Simulation summary

AlN (P63mc), ordered alloy with Sc on 1 of 2 Al sites, wurtzite structure, neutral AlScN2 cell of symmetry P3m1, Sc fills whole (0001) planes, in tension along [0001], other stresses relaxed / r2SCAN meta-GGA / min. Sc-N distance at max. stress (neighbors defined at zero strain) 2.04 Å / length of the longest original Sc–N bond at the stress maximum 2.61 Å / min. Al-N distance at max. stress (neighbors defined at zero strain) 1.94 Å / length of the longest original Al–N bond at the stress maximum 2.14 Å